DFT results

Compound  Symmetry  Functional  Result
hexagonal BaB₃F₁₂  P6₃/m  r2SCAN meta-GGA  field gradient Vzz (Ba) -2.96 ×10²¹ V/m²; field gradient's asymmetry (Ba) 0.00; quadrupole coupling size (Ba) 16.9 MHz; highest NQR line (Ba) 8.45 MHz; field gradient Vzz (B) -0.20 ×10²¹ V/m²; field gradient's asymmetry (B) 0.59
hexagonal Cs₂NaAu₃C₆N₆  P6₃/mmc  r2SCAN meta-GGA  field gradient Vzz (Cs) 2.52 ×10²¹ V/m²; field gradient's asymmetry (Cs) 0.00; quadrupole coupling size (Cs) 0.209 MHz; highest NQR line (Cs) 0.045 MHz; field gradient Vzz (Na) 0.123 ×10²¹ V/m²; field gradient's asymmetry (Na) 0.00
Mg7NiSi4O16  P-1  r2SCAN+U  field gradient Vzz (Ni) -1.58 ×10²¹ V/m²; field gradient's asymmetry (Ni) 0.55; quadrupole coupling size (Ni) 6.19 MHz; highest NQR line (Ni) 3.25 MHz
hexagonal Pt₂NiMg₃Y₃  P6̄2m  r2SCAN meta-GGA  field gradient Vzz (Ni) 1.03 ×10²¹ V/m²; field gradient's asymmetry (Ni) 0.00; quadrupole coupling size (Ni) 4.05 MHz; highest NQR line (Ni) 2.03 MHz
SmPtAl  Pnma  r2SCAN meta-GGA  field gradient Vzz (Al) -1.06 ×10²¹ V/m²; field gradient's asymmetry (Al) 0.28; quadrupole coupling size (Al) 3.77 MHz; highest NQR line (Al) 1.11 MHz
pectolite (NaCa₂Si₃O₉H)  -  r2SCAN meta-GGA  field gradient Vzz (Na) -0.93 ×10²¹ V/m²; field gradient's asymmetry (Na) 0.37; quadrupole coupling size (Na) 2.33 MHz; highest NQR line (Na) 1.19 MHz; field gradient Vzz (H) 1.56 ×10²¹ V/m²; field gradient's asymmetry (H) 0.16
monoclinic BiCaO₂Cl  P2₁/m  r2SCAN meta-GGA  field gradient Vzz (Ca) 2.68 ×10²¹ V/m²; field gradient's asymmetry (Ca) 0.76; quadrupole coupling size (Ca) 2.64 MHz; highest NQR line (Ca) 0.531 MHz; field gradient Vzz (Bi) -58.6 ×10²¹ V/m²; field gradient's asymmetry (Bi) 0.37
rhombohedral Cu₂Ni₇Y₃  R3̄m  r2SCAN meta-GGA  field gradient Vzz (Cu) -4.39 ×10²¹ V/m²; field gradient's asymmetry (Cu) 0.00; quadrupole coupling size (Cu) 23.4 MHz; highest NQR line (Cu) 11.7 MHz
La2Bi2O7  Fd-3m  r2SCAN meta-GGA  field gradient Vzz (La) -10.7 ×10²¹ V/m²; field gradient's asymmetry (La) 0.00; quadrupole coupling size (La) 53.1 MHz; highest NQR line (La) 11.4 MHz; field gradient Vzz (Bi) 19.0 ×10²¹ V/m²; field gradient's asymmetry (Bi) 0.00
PbGdCuSe3  Cmcm  r2SCAN+rVV10  field gradient Vzz (Pb) -9.27 ×10²¹ V/m²; field gradient's asymmetry (Pb) 0.37; field gradient Vzz (Gd) -2.39 ×10²¹ V/m²; field gradient's asymmetry (Gd) 0.85; quadrupole coupling size (Gd) 73.4 MHz; highest NQR line (Gd) 40.9 MHz
monoclinic YK₂SbSe₄  P2/m  r2SCAN+rVV10  field gradient Vzz (Y) 1.66 ×10²¹ V/m²; field gradient's asymmetry (Y) 0.27; field gradient Vzz (Sb) 1.88 ×10²¹ V/m²; field gradient's asymmetry (Sb) 0.65; quadrupole coupling size (Sb) 24.7 MHz; highest NQR line (Sb) 6.92 MHz
trigonal RhHgRbCl₆  P312  r2SCAN+rVV10  field gradient Vzz (Cl) 16.5 ×10²¹ V/m²; field gradient's asymmetry (Cl) 0.85; quadrupole coupling size (Cl) 32.6 MHz; highest NQR line (Cl) 18.2 MHz
monoclinic Al₉Si₂O₁₉B  Cm  r2SCAN meta-GGA  field gradient Vzz (B) 2.58 ×10²¹ V/m²; field gradient's asymmetry (B) 0.13; quadrupole coupling size (B) 2.53 MHz; highest NQR line (B) 1.27 MHz
Sc2PSe  R-3m  r2SCAN meta-GGA  field gradient Vzz (Sc) 0.21 ×10²¹ V/m²; field gradient's asymmetry (Sc) 0.00; quadrupole coupling size (Sc) 1.10 MHz; highest NQR line (Sc) 0.235 MHz; field gradient Vzz (P) 0.10 ×10²¹ V/m²; field gradient's asymmetry (P) 0.00
cubic TaFr₂Br₆  Fm3̄m  r2SCAN+rVV10  field gradient Vzz (Fr) -2.85 ×10²¹ V/m²; field gradient's asymmetry (Fr) 0.00; field gradient Vzz (Ta) -26.8 ×10²¹ V/m²; field gradient's asymmetry (Ta) 0.00; quadrupole coupling size (Ta) 2055 MHz; highest NQR line (Ta) 440 MHz
monoclinic C₆H₁₀CoO₆  C2/c  r2SCAN+U+rVV10  field gradient Vzz (Co) 9.96 ×10²¹ V/m²; field gradient's asymmetry (Co) 0.63; quadrupole coupling size (Co) 101 MHz; highest NQR line (Co) 20.8 MHz
orthorhombic Pb₃O₂Br₂  Pnma  r2SCAN+rVV10  field gradient Vzz (O) 2.27 ×10²¹ V/m²; field gradient's asymmetry (O) 0.78; quadrupole coupling size (O) 1.41 MHz; highest NQR line (O) 0.386 MHz
tetragonal Pt₂RuY₃  P4/mmm  r2SCAN meta-GGA  field gradient Vzz (Ru) 4.34 ×10²¹ V/m²; field gradient's asymmetry (Ru) 0.00; quadrupole coupling size (Ru) 48.3 MHz; highest NQR line (Ru) 14.5 MHz
tetragonal Pt₃IrY₂Si₄  P4̄m2  r2SCAN meta-GGA  field gradient Vzz (Y) 3.38 ×10²¹ V/m²; field gradient's asymmetry (Y) 0.22
Ni2Pt2GeSi  P4mm  r2SCAN meta-GGA  field gradient Vzz (Ni) 1.49 ×10²¹ V/m²; field gradient's asymmetry (Ni) 0.32; quadrupole coupling size (Ni) 5.82 MHz; highest NQR line (Ni) 2.96 MHz; field gradient Vzz (Ge) -4.49 ×10²¹ V/m²; field gradient's asymmetry (Ge) 0.00
tetragonal ZnRuNi₂N  P4/mmm  r2SCAN meta-GGA  field gradient Vzz (Ni) 6.90 ×10²¹ V/m²; field gradient's asymmetry (Ni) 0.89; quadrupole coupling size (Ni) 27.0 MHz; highest NQR line (Ni) 15.2 MHz; field gradient Vzz (Ru) 0.70 ×10²¹ V/m²; field gradient's asymmetry (Ru) 0.00
triclinic Sn₂TiRbCl₈  P1̄  r2SCAN+U+rVV10  field gradient Vzz (Rb) 3.38 ×10²¹ V/m²; field gradient's asymmetry (Rb) 0.07; quadrupole coupling size (Rb) 10.9 MHz; highest NQR line (Rb) 5.46 MHz; field gradient Vzz (Ti) 4.63 ×10²¹ V/m²; field gradient's asymmetry (Ti) 0.84
monoclinic IrNbTi₄  C2/m  r2SCAN meta-GGA  field gradient Vzz (Nb) 5.78 ×10²¹ V/m²; field gradient's asymmetry (Nb) 0.88; quadrupole coupling size (Nb) 44.8 MHz; highest NQR line (Nb) 6.97 MHz
triclinic C₅H₁₈CeClO₁₀  P1̄  r2SCAN+rVV10  field gradient Vzz (Cl) -3.60 ×10²¹ V/m²; field gradient's asymmetry (Cl) 0.61; quadrupole coupling size (Cl) 7.12 MHz; highest NQR line (Cl) 3.78 MHz
tetragonal InAu₂Ho₂  P4/mbm  r2SCAN meta-GGA  field gradient Vzz (In) 7.03 ×10²¹ V/m²; field gradient's asymmetry (In) 0.00; quadrupole coupling size (In) 131 MHz; highest NQR line (In) 21.9 MHz
MgPd6Te  P4/mmm  r2SCAN meta-GGA  field gradient Vzz (Mg) -0.42 ×10²¹ V/m²; field gradient's asymmetry (Mg) 0.00; quadrupole coupling size (Mg) 2.00 MHz; highest NQR line (Mg) 0.601 MHz; field gradient Vzz (Te) -1.04 ×10²¹ V/m²; field gradient's asymmetry (Te) 0.00
monoclinic VSiP  C2/m  r2SCAN meta-GGA  field gradient Vzz (P) 1.09 ×10²¹ V/m²; field gradient's asymmetry (P) 0.71
monoclinic C₆H₉BrINO  P2₁/c  r2SCAN+rVV10  field gradient Vzz (Br) -3.15 ×10²¹ V/m²; field gradient's asymmetry (Br) 0.49; quadrupole coupling size (Br) 23.5 MHz; highest NQR line (Br) 12.2 MHz
Cs2KCrBr6  Fm-3m  r2SCAN+U+rVV10  field gradient Vzz (Cs) 0.00 ×10²¹ V/m²; field gradient Vzz (K) 0.00 ×10²¹ V/m²; field gradient Vzz (Cr) 0.00 ×10²¹ V/m²; field gradient Vzz (Br) 24.7 ×10²¹ V/m²; field gradient's asymmetry (Br) 0.00; quadrupole coupling size (Br) 185 MHz
SrCa3Te4  Cmmm  r2SCAN+rVV10  field gradient Vzz (Sr) -0.20 ×10²¹ V/m²; field gradient's asymmetry (Sr) 0.84; quadrupole coupling size (Sr) 1.48 MHz; highest NQR line (Sr) 0.233 MHz
orthorhombic SnInAgSe₄  Imma  r2SCAN+rVV10  field gradient Vzz (Ag) -0.27 ×10²¹ V/m²; field gradient's asymmetry (Ag) 0.23; field gradient Vzz (In) 2.89 ×10²¹ V/m²; field gradient's asymmetry (In) 0.65; quadrupole coupling size (In) 53.9 MHz; highest NQR line (In) 8.67 MHz
orthorhombic Fe₅LuP₃  Pnma  r2SCAN meta-GGA  field gradient Vzz (Lu) -2.97 ×10²¹ V/m²; field gradient's asymmetry (Lu) 0.53; quadrupole coupling size (Lu) 251 MHz; highest NQR line (Lu) 52.1 MHz